Relaxed structures from a DFT study of interstitial C near the interface of SiO2 on the polar faces of 4H-SiC (model 3)

They can include metastable forms and reference structures, such as a clean host or a free molecule. Learned potentials proposed many of the starting structures, and made any amorphous part.

A periodic cell (C92H8O62Si119, charge -2), relaxed in r2SCAN:
281
Lattice="11.0972 0 0 -0.4268 11.089 0 -0.2774 0.1456 26.3739" pbc="T T T"
C 10.16 3.127 0.531
C 8.021 0.794 0.596
C 4.127 4.513 0.602
C 3.274 7.51 0.58
C 5.509 9.663 0.649
C 0.037 0.051 0.666
C 5.032 1.544 0.685
C 1.958 2.203 0.735
C 7.145 3.779 0.663
C 1.17 5.256 0.726
C 9.3 6.006 0.778
C 6.313 6.725 0.752
C 0.335 8.194 0.779
C 8.508 9 0.8
C 2.413 10.431 0.821
Si 9.799 1.368 1.054
Si 3.715 2.763 1.236
Si 6.758 2.034 1.294
Si 0.725 3.528 1.317
Si 8.873 4.269 1.308
Si 5.861 4.993 1.304
Si 2.871 5.763 1.266
Si 8.031 7.227 1.346
Si 5.013 7.96 1.291
Si 7.184 10.203 1.35
Si 4.186 10.905 1.275
Si -0.097 6.477 1.362
Si 2.023 8.685 1.373
Si 10.221 9.465 1.392
Si 1.59 0.568 1.594
C 9.866 1.788 2.783
C 6.756 2.019 3.173
C 3.736 2.775 3.158
C 0.813 3.572 3.216
C 8.848 4.328 3.204
C 5.864 4.99 3.189
C 2.906 5.762 3.17
C -0.078 6.458 3.24
C 8.003 7.24 3.229
C 4.989 7.942 3.185
C 7.12 10.108 3.212
C 4.174 10.903 3.189
C 2.031 8.688 3.257
C 10.175 9.354 3.261
C 1.588 0.548 3.38
Si 6.334 0.305 3.842
Si 8.49 2.534 3.785
Si 5.462 3.252 3.804
Si 2.482 4.039 3.819
Si 10.582 4.744 3.845
Si 7.582 5.507 3.831
Si 4.587 6.224 3.822
Si 6.686 8.418 3.837
Si 3.736 9.186 3.849
Si 3.326 1.056 3.864
Si 0.286 1.836 3.85
Si 1.616 6.96 3.861
Si 9.739 7.657 3.868
Si 0.73 9.905 3.94
C 9.628 0.94 4.008
Si 8.802 10.369 4.011
C 6.323 0.3 5.744
C 8.403 2.609 5.728
C 5.443 3.263 5.709
C 2.481 4.026 5.729
C 7.573 5.5 5.733
C 4.586 6.223 5.726
C 6.694 8.416 5.743
C 3.338 1.05 5.756
C 0.4 1.847 5.774
C 10.583 4.743 5.755
C 1.616 6.963 5.761
C 9.73 7.664 5.77
C 3.739 9.184 5.752
C 0.743 9.912 5.821
C 8.825 10.47 5.889
Si 9.71 1.255 6.004
Si 6.75 2.049 6.333
Si 3.745 2.783 6.349
Si 5.872 4.989 6.335
Si 1.604 0.584 6.385
Si 0.776 3.525 6.385
Si 8.863 4.266 6.359
Si 2.893 5.731 6.367
Si -0.088 6.452 6.383
Si 8.004 7.207 6.36
Si 5.003 7.935 6.367
Si 2.034 8.686 6.398
Si 7.13 10.115 6.419
Si 4.183 10.909 6.367
Si 10.147 9.367 6.459
C 9.719 1.274 8.186
C 6.725 2.023 8.229
C 3.738 2.775 8.245
C 8.879 4.264 8.25
C 5.866 4.989 8.234
C 1.607 0.557 8.293
C 0.768 3.526 8.283
C 2.885 5.73 8.27
C -0.081 6.478 8.287
C 8.016 7.208 8.257
C 5.006 7.936 8.267
C 2.038 8.679 8.301
C 10.16 9.402 8.342
C 7.135 10.134 8.299
C 4.162 10.896 8.263
Si 8.04 0.793 8.825
Si 10.142 2.973 8.829
Si 7.165 3.755 8.823
Si 10.969 0.08 8.89
Si 5.013 1.541 8.858
Si 2.039 2.286 8.902
Si 4.156 4.491 8.876
Si 1.181 5.239 8.912
Si 9.306 5.982 8.881
Si 6.31 6.716 8.862
Si 3.307 7.442 8.918
Si 8.443 8.919 8.925
Si 5.435 9.661 8.896
Si 2.454 10.411 8.906
Si 0.339 8.194 8.957
C 8.004 0.773 10.727
C 10.149 2.994 10.742
C 7.162 3.759 10.698
C -0.114 0.068 10.836
C 4.995 1.537 10.755
C 2.046 2.29 10.826
C 4.147 4.492 10.781
C 1.177 5.246 10.822
C 9.321 5.99 10.776
C 6.318 6.718 10.752
C 3.299 7.436 10.839
C 8.454 8.907 10.847
C 5.434 9.652 10.785
C 2.454 10.409 10.813
C 0.343 8.209 10.883
Si 6.726 2.022 11.271
Si 8.885 4.246 11.297
Si 5.877 4.987 11.302
Si 1.601 0.561 11.428
Si 9.668 1.296 11.407
Si 0.735 3.515 11.399
Si 8.025 7.163 11.436
Si 5.022 7.922 11.393
Si 7.154 10.147 11.38
Si 4.167 10.896 11.389
Si 3.76 2.781 11.455
Si 2.872 5.704 11.47
Si -0.084 6.481 11.467
Si 2.052 8.701 11.493
Si 10.151 9.445 11.507
C 6.716 2.004 13.091
C 8.907 4.26 13.13
C 5.857 4.993 13.126
C 1.606 0.595 13.324
C 0.709 3.522 13.293
C 5.028 7.888 13.274
C 7.139 10.118 13.267
C 4.188 10.891 13.281
C 9.613 1.306 13.352
C 2.866 5.683 13.443
C -0.062 6.492 13.395
C 8.027 7.116 13.373
C 2.082 8.729 13.44
C 3.792 2.789 13.451
C 10.154 9.467 13.487
Si 6.322 0.342 13.767
Si 0.238 1.8 13.837
Si 6.742 8.361 13.846
Si 3.359 1.033 13.915
Si 8.286 2.658 13.853
Si 5.649 3.305 13.887
Si 10.514 4.763 13.881
Si 7.539 5.271 13.88
Si 4.634 6.146 13.861
Si 2.388 3.921 14.037
Si 1.651 7.001 14.036
Si 9.716 7.69 14.02
Si 3.854 9.17 13.965
Si 8.778 10.67 13.995
Si 0.804 10.001 14.066
C 7.166 3.733 15.11
O 6.434 0.558 15.391
O 3.421 0.858 15.546
O 0.095 1.867 15.457
O 10.216 4.827 15.522
O 4.849 5.951 15.481
H 9.701 7.656 15.505
O 6.704 8.263 15.478
O 4.221 9.151 15.608
O 8.455 10.688 15.639
O 2.05 3.646 15.683
O 1.773 7.196 15.683
O 1.011 10.249 15.722
H 7.175 3.724 16.195
Si 7.102 11.11 16.447
Si 1.015 2.651 16.519
Si 5.546 8.754 16.495
Si 2.397 0.175 16.591
Si 10.516 4.881 17.102
Si 4.71 6.054 17.073
Si 1.864 6.755 17.232
O 1.704 1.452 17.346
O 6.296 9.959 17.287
O 7.897 1.212 17.459
O 0.004 3.428 17.52
O 0.591 5.869 17.519
O 3.179 5.875 17.507
O 5.21 7.54 17.515
O 5.512 4.865 17.796
O 2.726 10.537 17.81
O 9.322 5.49 18.022
O 1.828 7.856 18.419
Si 7.598 1.669 18.956
O 7.04 3.185 19.015
Si 5.723 4.104 19.203
Si 9.632 6.261 19.443
O 10.509 7.646 19.428
Si 2.583 10.532 19.421
O 4.467 3.169 19.62
O 6.519 0.686 19.679
Si 0.913 8.218 19.72
O 8.995 1.603 19.77
O 1.156 9.832 19.831
O 3.834 9.616 19.913
O 8.179 6.665 20.007
O 3.063 0.939 20.061
O 5.972 5.221 20.34
O 10.435 5.163 20.343
O 5.889 7.874 20.494
Si 3.844 2.182 20.76
Si 6.773 6.553 20.787
Si 4.782 8.93 21.033
O 1.362 7.628 21.168
Si 6.277 0.603 21.296
Si 9.058 1.682 21.381
O 5.022 1.543 21.669
O 2.918 3.056 21.743
O 5.586 10.158 21.736
O 9.425 3.181 21.812
Si 10.362 4.491 21.814
O 10.124 0.64 21.976
O 7.6 1.246 21.963
O 3.821 8.116 22.029
O 2.785 5.699 22.082
Si 2.469 7.276 22.306
O 0.696 4.139 22.445
O 7.101 6.385 22.361
Si 2.3 4.255 22.635
O 9.637 5.572 22.743
O 8.756 9.627 23.235
Si 8.254 5.996 23.424
Si 9.506 11.054 23.435
O 2.007 7.612 23.85
O -0.111 11.042 24.075
O 2.72 4.188 24.204
O 8.666 7.282 24.279
O 8.995 0.834 24.405
Si 8.056 8.746 24.407
O 7.783 4.896 24.468
O 6.449 8.628 24.488
O 7.108 2.438 24.615
O 5.289 4.172 24.594
O 3.962 9.108 24.649
O 5.928 11.104 24.592
O 4.054 6.417 24.739
Si 7.553 0.994 25.144
Si 3.922 4.837 25.122
Si 3.159 7.748 25.06
Si 6.762 3.881 25.196
Si 5.378 9.684 25.174
Si 0.858 0.377 25.539
O 1.404 1.953 25.679
H 9.967 3.513 25.838
O 8.539 9.437 25.767
O 1.78 10.529 25.75
H 4.748 1.667 25.96
H 0.845 5.413 26.001
H 6.06 6.867 26.031
H 9.067 6.183 26.065
H 0.068 8.345 26.055

A periodic cell (C92H8O62Si119, charge -2), relaxed in r2SCAN:
281
Lattice="11.0972 0 0 -0.4268 11.089 0 -0.2774 0.1456 26.3739" pbc="T T T"
C 4.124 4.508 0.593
C 3.27 7.496 0.569
C 5.501 9.655 0.648
C 0.034 0.07 0.71
C 8.028 0.804 0.651
C 5.029 1.537 0.69
C 1.959 2.196 0.737
C 10.128 3.039 0.687
C 7.135 3.777 0.666
C 1.153 5.233 0.721
C 6.315 6.725 0.748
C 9.294 5.989 0.775
C 0.332 8.182 0.753
C 8.51 9.007 0.806
C 2.409 10.42 0.819
Si 3.714 2.76 1.232
Si 9.777 1.29 1.257
Si 6.739 2.036 1.315
Si 0.721 3.51 1.319
Si 8.853 4.264 1.314
Si 5.854 4.998 1.302
Si 2.86 5.75 1.254
Si 8.033 7.23 1.348
Si 5.011 7.954 1.292
Si 4.18 10.894 1.274
Si -0.105 6.472 1.356
Si 2.019 8.668 1.362
Si 10.238 9.463 1.393
Si 7.166 10.198 1.365
Si 1.613 0.553 1.607
C 9.738 1.294 3.144
C 6.729 2.031 3.196
C 3.722 2.77 3.153
C 0.747 3.507 3.208
C 8.853 4.256 3.197
C 5.86 4.993 3.184
C 2.882 5.734 3.159
C -0.098 6.471 3.229
C 8.02 7.244 3.225
C 4.999 7.945 3.176
C 2.037 8.668 3.242
C 10.193 9.451 3.24
C 7.12 10.166 3.203
C 4.152 10.896 3.178
C 1.606 0.552 3.395
Si 8.451 2.512 3.843
Si 5.44 3.264 3.814
Si 2.453 4.006 3.811
Si 10.565 4.746 3.843
Si 7.582 5.503 3.831
Si 4.578 6.225 3.817
Si 3.736 9.174 3.844
Si 6.29 0.304 3.857
Si 3.33 1.051 3.873
Si 0.287 1.795 3.883
Si 1.604 6.948 3.854
Si 9.733 7.735 3.891
Si 6.716 8.454 3.855
Si 0.752 9.889 3.928
Si 8.807 10.647 3.921
C 8.86 0.221 5.612
C 8.861 9.868 5.646
C 6.178 0.308 5.727
C 8.385 2.699 5.731
C 5.428 3.268 5.711
C 2.46 4.005 5.718
C 10.59 4.703 5.742
C 7.557 5.549 5.724
C 4.564 6.203 5.716
C 6.618 8.412 5.726
C 3.723 9.169 5.741
C 3.276 1.056 5.761
C 0.321 1.805 5.773
C 1.624 6.938 5.753
C 9.784 7.537 5.769
C 0.789 9.881 5.809
Si 6.724 2.016 6.316
Si 3.734 2.774 6.346
Si 8.841 4.346 6.343
Si 5.865 4.997 6.325
Si 8.002 7.278 6.333
Si 4.979 7.923 6.348
Si 7.152 10.167 6.309
Si 1.573 0.547 6.386
Si 9.677 1.52 6.397
Si 0.772 3.504 6.366
Si 2.89 5.713 6.358
Si -0.058 6.39 6.38
Si 2.054 8.661 6.392
Si 10.246 9.221 6.439
Si 4.116 10.903 6.36
C 6.727 2.032 8.216
C 3.739 2.778 8.24
C 8.882 4.283 8.24
C 5.871 4.998 8.225
C 8.023 7.227 8.236
C 7.169 10.16 8.23
C 1.61 0.558 8.289
C 9.736 1.324 8.272
C 0.776 3.522 8.27
C 2.893 5.726 8.262
C -0.066 6.468 8.287
C 5.009 7.939 8.252
C 2.049 8.672 8.296
C 10.188 9.405 8.326
C 4.154 10.896 8.255
Si 8.019 0.793 8.813
Si 5.014 1.54 8.844
Si 7.167 3.765 8.812
Si 6.321 6.73 8.843
Si 5.462 9.672 8.846
Si 10.997 0.067 8.899
Si 2.048 2.285 8.9
Si 10.159 3.034 8.878
Si 4.166 4.494 8.868
Si 1.197 5.24 8.91
Si 9.309 6.006 8.867
Si 3.32 7.443 8.91
Si 8.453 8.939 8.871
Si 2.461 10.404 8.9
Si 0.355 8.189 8.955
C 8.014 0.785 10.714
C 5.004 1.544 10.743
C 7.172 3.767 10.689
C 6.329 6.727 10.736
C -0.106 0.076 10.831
C 2.054 2.295 10.822
C 10.161 3.017 10.762
C 4.157 4.498 10.774
C 1.191 5.248 10.819
C 9.329 6.002 10.766
C 3.31 7.44 10.832
C 8.466 8.921 10.819
C 5.454 9.662 10.751
C 2.461 10.412 10.807
C 0.354 8.211 10.88
Si 6.735 2.031 11.261
Si 8.888 4.266 11.301
Si 5.887 4.998 11.29
Si 1.612 0.566 11.424
Si 9.675 1.306 11.404
Si 3.771 2.787 11.447
Si 0.752 3.525 11.408
Si 8.034 7.18 11.416
Si 5.037 7.933 11.371
Si 7.167 10.154 11.361
Si 4.181 10.899 11.368
Si 2.885 5.711 11.464
Si -0.075 6.486 11.46
Si 2.062 8.704 11.486
Si 10.157 9.448 11.494
C 6.726 2.014 13.081
C 8.915 4.273 13.131
C 5.867 5.003 13.116
C 1.615 0.601 13.319
C 9.623 1.316 13.346
C 0.721 3.53 13.297
C 5.04 7.899 13.258
C 7.15 10.128 13.251
C 4.2 10.897 13.264
C 3.802 2.795 13.444
C 2.878 5.691 13.438
C -0.052 6.499 13.39
C 8.037 7.128 13.358
C 2.093 8.735 13.433
C 10.164 9.475 13.477
Si 6.333 0.35 13.754
Si 0.248 1.807 13.834
Si 8.293 2.669 13.847
Si 4.645 6.157 13.85
Si 6.752 8.372 13.831
Si 3.371 1.037 13.904
Si 5.657 3.315 13.876
Si 10.524 4.772 13.881
Si 7.545 5.284 13.873
Si 2.402 3.928 14.036
Si 1.66 7.008 14.03
Si 9.724 7.699 14.009
Si 3.866 9.177 13.952
Si 8.787 10.678 13.985
Si 0.814 10.005 14.059
C 7.171 3.743 15.103
O 6.445 0.567 15.379
O 3.434 0.858 15.534
O 0.106 1.873 15.454
O 10.228 4.834 15.522
O 4.863 5.963 15.47
H 9.708 7.664 15.495
O 6.715 8.275 15.464
O 4.231 9.157 15.595
O 8.464 10.697 15.629
O 2.065 3.651 15.682
O 1.778 7.202 15.677
O 1.021 10.254 15.715
H 7.176 3.732 16.188
Si 7.111 11.118 16.437
Si 1.028 2.656 16.515
Si 5.557 8.762 16.483
Si 2.411 0.178 16.582
Si 10.529 4.886 17.101
Si 4.723 6.063 17.062
Si 1.875 6.761 17.226
O 1.72 1.456 17.338
O 6.304 9.967 17.276
O 7.906 1.215 17.457
O 0.018 3.432 17.518
O 0.605 5.873 17.52
O 3.193 5.883 17.497
O 5.224 7.549 17.505
O 5.525 4.874 17.788
O 2.74 10.541 17.802
O 9.335 5.494 18.023
O 1.84 7.863 18.413
Si 7.605 1.673 18.953
O 7.047 3.189 19.01
Si 5.733 4.113 19.195
Si 9.641 6.272 19.441
O 10.519 7.656 19.42
Si 2.595 10.539 19.412
O 4.475 3.181 19.614
O 6.527 0.692 19.68
Si 0.924 8.226 19.712
O 9.001 1.608 19.773
O 1.169 9.84 19.824
O 3.846 9.624 19.909
O 3.075 0.946 20.05
O 8.189 6.679 20.004
O 5.984 5.231 20.332
O 10.44 5.179 20.35
O 5.901 7.885 20.497
Si 3.851 2.192 20.75
Si 6.783 6.562 20.785
Si 4.79 8.94 21.033
O 1.371 7.634 21.16
Si 6.282 0.613 21.296
Si 9.06 1.693 21.383
O 5.028 1.556 21.665
O 2.919 3.061 21.732
O 5.588 10.17 21.742
O 9.425 3.194 21.811
Si 10.364 4.502 21.818
O 10.125 0.655 21.989
O 7.603 1.256 21.967
O 3.828 8.122 22.025
O 2.793 5.702 22.072
Si 2.477 7.28 22.297
O 0.7 4.146 22.442
O 7.11 6.388 22.359
Si 2.304 4.26 22.625
O 9.643 5.577 22.758
O 8.74 9.644 23.238
Si 8.256 6.004 23.43
Si 9.499 11.065 23.444
O 2.015 7.609 23.842
O -0.124 11.043 24.093
O 2.723 4.19 24.194
O 8.664 7.294 24.284
O 9.013 0.852 24.431
Si 8.048 8.756 24.411
O 7.779 4.904 24.475
O 6.441 8.628 24.483
O 7.125 2.438 24.642
O 5.29 4.162 24.588
O 5.96 11.11 24.637
O 4.065 6.416 24.73
O 3.96 9.117 24.651
Si 3.926 4.836 25.113
Si 3.166 7.746 25.052
Si 7.583 1.004 25.188
Si 6.76 3.884 25.199
Si 5.379 9.684 25.181
Si 0.826 0.404 25.555
O 1.38 1.976 25.681
O 8.524 9.458 25.768
O 1.745 10.551 25.761
H 4.762 1.668 25.966
H 9.886 3.236 25.964
H 0.823 5.374 25.996
H 6.066 6.866 26.027
H 0.065 8.323 26.03
H 9.052 6.157 26.062

A periodic cell (C92H8O62Si119, charge -2), relaxed in r2SCAN:
281
Lattice="11.0972 0 0 -0.4268 11.089 0 -0.2774 0.1456 26.3739" pbc="T T T"
C 8.03 0.801 0.608
C 4.125 4.488 0.595
C 3.296 7.475 0.574
C 5.539 9.648 0.647
C -0.32 11.067 0.604
C 5.035 1.524 0.686
C 1.967 2.161 0.726
C 10.125 3.022 0.655
C 7.131 3.77 0.65
C 1.163 5.202 0.725
C 6.33 6.712 0.744
C 9.308 5.967 0.777
C 0.36 8.14 0.782
C 8.539 8.991 0.806
C 2.452 10.394 0.816
Si 9.844 1.209 1.091
Si 3.71 2.737 1.234
Si 6.744 2.038 1.297
Si 0.718 3.47 1.308
Si 8.844 4.241 1.309
Si 5.853 4.988 1.296
Si 2.866 5.729 1.256
Si 8.049 7.216 1.335
Si 5.035 7.949 1.287
Si 4.216 10.881 1.282
Si -0.091 6.433 1.371
Si 2.049 8.648 1.365
Si 10.268 9.431 1.402
Si 7.211 10.207 1.353
Si 1.62 0.518 1.598
C 10.114 0.914 2.828
C 6.65 2.08 3.177
C 3.691 2.764 3.153
C 0.717 3.47 3.194
C 8.797 4.324 3.192
C 5.841 5.004 3.184
C 2.881 5.719 3.165
C -0.089 6.406 3.249
C 8.021 7.258 3.216
C 5.03 7.954 3.182
C 2.074 8.643 3.248
C 7.199 10.205 3.213
C 4.229 10.889 3.192
C 10.234 9.329 3.277
C 1.709 0.495 3.391
Si 6.353 0.338 3.845
Si 5.376 3.282 3.806
Si 2.419 3.985 3.808
Si 7.554 5.545 3.823
Si 4.575 6.231 3.816
Si 6.745 8.48 3.83
Si 3.767 9.178 3.845
Si 8.949 10.641 3.821
Si 3.384 1.026 3.871
Si 0.318 1.738 3.86
Si 10.537 4.687 3.854
Si 1.61 6.928 3.856
Si 9.757 7.659 3.872
Si 0.798 9.864 3.928
C 9.453 1.562 4.006
Si 8.211 2.74 3.979
C 6.33 0.322 5.746
C 5.399 3.282 5.716
C 2.447 4.008 5.719
C 7.558 5.527 5.73
C 4.579 6.233 5.72
C 6.72 8.451 5.73
C 3.752 9.181 5.748
C 8.898 10.559 5.747
C 3.36 1.042 5.766
C 0.417 1.769 5.772
C 10.554 4.716 5.757
C 1.612 6.947 5.756
C 9.732 7.67 5.768
C 0.78 9.89 5.814
C 8.289 2.663 5.864
Si 9.682 1.322 5.991
Si 5.856 5.002 6.337
Si 1.636 0.546 6.4
Si 6.67 2.061 6.398
Si 3.719 2.78 6.356
Si 0.752 3.483 6.366
Si 8.831 4.303 6.404
Si 2.883 5.72 6.358
Si -0.095 6.444 6.376
Si 8.008 7.23 6.358
Si 5.023 7.948 6.355
Si 2.05 8.668 6.395
Si 10.159 9.398 6.408
Si 7.194 10.164 6.352
Si 4.198 10.903 6.371
C 9.711 1.293 8.184
C 5.86 4.995 8.236
C 1.616 0.547 8.303
C 6.692 2.027 8.273
C 3.725 2.776 8.252
C 0.758 3.514 8.269
C 8.869 4.285 8.279
C 2.883 5.726 8.262
C -0.085 6.477 8.28
C 8.017 7.219 8.255
C 5.016 7.941 8.256
C 2.045 8.673 8.296
C 10.159 9.417 8.307
C 7.163 10.152 8.253
C 4.167 10.894 8.266
Si 8.036 0.803 8.824
Si 10.134 2.982 8.835
Si 7.153 3.763 8.839
Si 10.966 0.087 8.878
Si 4.992 1.538 8.881
Si 2.031 2.282 8.905
Si 4.151 4.491 8.878
Si 1.177 5.234 8.901
Si 9.304 5.998 8.891
Si 6.313 6.722 8.861
Si 3.312 7.44 8.91
Si 0.337 8.201 8.937
Si 8.45 8.932 8.906
Si 5.456 9.668 8.873
Si 2.46 10.402 8.91
C 8.002 0.778 10.726
C 10.146 3 10.745
C 7.157 3.764 10.709
C 6.319 6.721 10.75
C 10.981 0.072 10.828
C 4.984 1.538 10.77
C 2.041 2.293 10.827
C 4.145 4.494 10.783
C 1.176 5.246 10.814
C 9.32 5.999 10.781
C 3.302 7.436 10.833
C 8.456 8.915 10.835
C 5.444 9.656 10.77
C 2.457 10.406 10.815
C 0.341 8.214 10.869
Si 6.721 2.025 11.274
Si 8.883 4.253 11.301
Si 5.874 4.992 11.306
Si 1.6 0.561 11.424
Si 9.667 1.3 11.405
Si 0.733 3.518 11.4
Si 8.025 7.172 11.433
Si 5.026 7.927 11.386
Si 7.157 10.152 11.375
Si 4.169 10.893 11.389
Si 3.754 2.784 11.462
Si 2.871 5.706 11.466
Si -0.083 6.487 11.461
Si 2.051 8.7 11.487
Si 10.151 9.45 11.498
C 6.715 2.006 13.094
C 8.907 4.265 13.133
C 5.856 4.997 13.129
C 1.606 0.596 13.321
C 9.613 1.309 13.35
C 0.709 3.526 13.293
C 5.029 7.893 13.27
C 7.14 10.122 13.263
C 4.189 10.89 13.28
C 2.866 5.686 13.441
C -0.061 6.497 13.39
C 8.027 7.122 13.37
C 2.081 8.729 13.436
C 3.79 2.791 13.454
C 10.155 9.471 13.48
Si 6.322 0.343 13.766
Si 0.238 1.802 13.834
Si 6.741 8.366 13.843
Si 3.359 1.033 13.912
Si 8.286 2.662 13.853
Si 5.647 3.309 13.889
Si 10.515 4.768 13.88
Si 7.538 5.276 13.88
Si 4.633 6.15 13.861
Si 2.387 3.924 14.039
Si 1.65 7.003 14.035
Si 9.716 7.695 14.015
Si 3.853 9.17 13.964
Si 8.778 10.673 13.991
Si 0.804 10.002 14.062
C 7.166 3.737 15.111
O 6.433 0.556 15.39
O 3.419 0.857 15.543
O 0.095 1.867 15.454
O 10.222 4.836 15.521
O 4.851 5.955 15.481
H 9.705 7.663 15.501
O 6.704 8.267 15.475
O 4.219 9.149 15.607
O 8.455 10.69 15.636
O 2.047 3.648 15.685
O 1.771 7.194 15.683
O 1.01 10.249 15.718
H 7.175 3.728 16.196
Si 7.103 11.11 16.445
Si 1.013 2.651 16.518
Si 5.546 8.755 16.494
Si 2.396 0.175 16.588
Si 10.52 4.883 17.102
Si 4.715 6.056 17.073
Si 1.869 6.753 17.233
O 1.703 1.451 17.343
O 6.297 9.96 17.286
O 7.896 1.212 17.457
O -0.001 3.426 17.518
O 0.6 5.862 17.526
O 3.185 5.874 17.506
O 5.214 7.542 17.515
O 5.52 4.869 17.799
O 2.727 10.537 17.806
O 9.327 5.496 18.02
O 1.835 7.856 18.419
Si 7.601 1.666 18.956
O 7.049 3.184 19.017
Si 5.734 4.107 19.206
Si 9.636 6.269 19.439
O 10.517 7.651 19.424
Si 2.588 10.534 19.417
O 4.477 3.175 19.625
O 6.52 0.686 19.68
Si 0.92 8.22 19.72
O 8.999 1.587 19.768
O 1.163 9.834 19.831
O 3.838 9.616 19.907
O 8.183 6.681 19.995
O 3.075 0.94 20.055
O 5.988 5.224 20.343
O 10.428 5.172 20.349
O 5.894 7.88 20.48
Si 3.853 2.182 20.759
Si 6.781 6.564 20.781
Si 4.785 8.929 21.026
O 1.367 7.628 21.169
Si 6.282 0.599 21.297
Si 9.064 1.671 21.378
O 5.031 1.544 21.672
O 2.92 3.048 21.742
O 5.585 10.156 21.737
O 9.42 3.175 21.799
Si 10.355 4.484 21.812
O 10.141 0.644 21.978
O 7.61 1.229 21.966
O 3.83 8.105 22.018
O 2.786 5.689 22.072
Si 2.478 7.268 22.301
O 0.693 4.131 22.432
O 7.115 6.414 22.355
Si 2.296 4.248 22.627
O 9.629 5.547 22.76
O 8.792 9.627 23.238
Si 8.252 6.007 23.427
Si 9.546 11.053 23.437
O 2.033 7.596 23.851
O -0.057 11.029 24.043
O 2.703 4.183 24.199
O 8.697 7.283 24.283
O 9.039 0.824 24.424
Si 8.089 8.748 24.41
O 7.734 4.93 24.473
O 6.482 8.626 24.477
O 7.168 2.444 24.603
O 5.267 4.102 24.587
O 4.003 9.079 24.647
O 5.962 11.104 24.603
O 4.08 6.385 24.729
Si 7.588 0.998 25.15
Si 3.919 4.808 25.113
Si 3.192 7.723 25.055
Si 6.751 3.868 25.184
Si 5.411 9.674 25.173
Si 0.927 0.335 25.513
O 1.431 1.925 25.667
O 1.856 10.502 25.733
O 8.554 9.443 25.772
H 9.871 3.302 25.936
H 4.747 1.644 25.961
H 0.829 5.361 26
H 6.074 6.855 26.023
H 9.081 6.141 26.064
H 0.088 8.286 26.058
